Calculated properties

monoclinic SbSe$_{3}$Sn$_{2}$Y$_{6}$ (C2/m); r2SCAN+rVV10; ΔE$_{f}$: -1.6 eV atom⁻¹
tetragonal Ir$_{4}$Nb$_{5}$Ru (P4/mmm); r²SCAN; ΔE$_{f}$: -0.5 eV atom⁻¹